Simulation summary

[r²SCAN] crystalline silicon (Fd-3m) doped to 1.5×10²¹ cm⁻³ with substitutional vanadium (3.12 atomic percent), periodically repeated neutral dopants, lattice constants fixed at the undoped r2SCAN values, no SOC (remark: not checked against measurements; its carriers are neither clearly free nor bound; the valence band edge is ill-defined): mean energy of the minority-spin V d level in the valence band (above the valence band edge) = -0.31 eV, bottom of the minority-spin V d level in the valence band (above the valence band edge) = -0.73 eV, top of the minority-spin V d level in the valence band (above the valence band edge) = 0.01 eV, filling of the minority-spin V d level in the valence band = 67 %, share on V of the minority-spin V d level in the valence band = 29 %